First-principles data

formula  symmetry  system  method  remark  result
Mo single atom + V_S(top) in free-standing 1H-WS2 monolayer  -  where the adatom comes to rest from above, 2D periodic sheet model with 80 atoms  r2SCAN+rVV10  -  absolute HOMO level on the vacuum scale, atom side -5.20 eV; E_LUMO vs. vacuum level on the side with the atom -4.55 eV
the gas-phase dissociation ReI → Re + I  -  -  CCSD(T)//ωB97X-D3(BJ)  not checked against measurements; includes a large, rough spin-orbit shift; a ground state's spin is unsure  bond dissociation energy (BDE) at 0 K 1.89 eV
gas-phase dissociative electron attachment e⁻ + Ta(O)Me3 → Ta(O)Me2 + CH3⁻  -  -  r2SCAN-D4//ωB97X-D3(BJ)  not checked against measurements  thermodynamic energy threshold E_thr at 0 K 3.46 eV
the gas-phase ion-pair formation e⁻ + TaCl4(OH) → TaCl3(OH)⁺ + Cl⁻ + e⁻  -  -  PBE0-D3(BJ)//ωB97X-D3(BJ)  not checked against measurements  thermodynamic energy threshold E_thr at 0 K 7.00 eV
AlMe2Cl adsorbed on a free monolayer of WSe2  -  molecular adsorption, coverage 0.66 nm⁻²  RPBE-D3//r2SCAN+rVV10  not checked against measurements; counts from the monomer, though the vapour can be largely dimers  binding energy to the surface (negative if bound) -0.67 eV
amorphous HfO2 with 6.7 OH per nm²  -  reaction [C4H9S]* + HfCp2Me2 → Me* + [C4H9S]Hf(C5H5)2Me (HfCp2Me2 = bis(cyclopentadienyl)dimethylhafnium) at a full inhibitor layer of butanethiol (bound by BuSH + OH* → C4H9S* + H2O; 3.3 per nm²), 1.19 nm² cell, gas at 10 Pa  transition-state theory on rev-vdW-DF2//r2SCAN+rVV10  not checked against measurements; an unconfirmed saddle; one patch of a glass that a learned potential made; with estimated vibrations  Arrhenius activation energy at 250 °C, relative to the adsorbed state 1.27 eV; decadic logarithm of the rate coefficient in s⁻¹ for reaction out of the adsorbed state at 250 °C -1.1; log k_b (base 10, backward reaction, s⁻¹) at 250 °C 10.9; log10 of the fraction of impinging molecules that react at 250 °C -14.1
nitrogen-containing SiO2 on the ±(0001) surfaces of 4H-SiC  -  Si atom (bonded to 3 N at 1.81 to 1.82 Å and 1 C at 1.88 Å; 1.4 Å into the 4H-SiC from the interface at the C face (000-1) of 4H-SiC) in a stack  hybrid DFT (HSE06)  one small model of the interface  ground-state IAO charge of Si 1.35 e
reaction Co(Cp)* → Co* + (Cp)* on Si-terminated CoSi2(111)  -  -  rev-vdW-DF2  -  length of the breaking Co-C bond in the transition state 2.69 Å; ν_imag of the transition state (magnitude, slab frozen) 23 cm^-1; transition-state net Bader charge of the adsorbate -0.60 e; zero-point energy correction to the forward activation energy -0.07 eV
2H-MoSe2  -  point defect B_Mo, at the chemical-potential limit giving the lowest formation energy, Δμ(B) = -0.44 eV, Δμ(Mo) = -2.2 eV (elemental references)  r2SCAN+rVV10 with HSE06 band edges  not converged with the cell's size; not checked against measurements  formation energy in the +1 charge state with the Fermi level at the valence band maximum 3.13 eV
amorphous form of InGaZnO4  -  O atom (bonded to 1 In, 1 Ga and 1 Zn; 3.90 Å from the defect) at interstitial H (charge +1; as a hydroxyl; nearest metals Ga at 2.3 Å, In at 2.7 Å, In at 2.8 Å, Ga at 2.8 Å and In at 3.0 Å)  DFT (r2SCAN)  such values missed their lab check; a learned potential made the glass  ¹⁷O quadrupole coupling C_Q (eQV_zz/h) 4.53 MHz; quadrupolar asymmetry 0.21
CdS  P63mc  (0001) I2 intrinsic stacking fault, 3% tensile strain normal to the plane, including the work done against the constant normal stress  HSE06 on r2SCAN geometries  -  −eΔφ across the fault, going toward the cation face (φ = electrostatic potential) -0.060 eV
reaction Sc(MeCp)3(g) + 3 [Al(CH3)2Cl]2(g) → Al3Sc(s) + 3 Al(CH3)Cl2(g) + 9/2 cyclo[C(CH2)CHCHCHCH](g) + 21/2 H2(g)  -  -  RPBE//rev-vdW-DF2  this method missed its lab check, putting depositions too far uphill  electronic energy of reaction 14.01 eV; Δ_rG at 200 °C, p_i = 1 bar for every gas 3.69 eV; Δ_rG at 300 °C, p_i = 1 bar for every gas 1.99 eV; Δ_rG at 400 °C, p_i = 1 bar for every gas 0.27 eV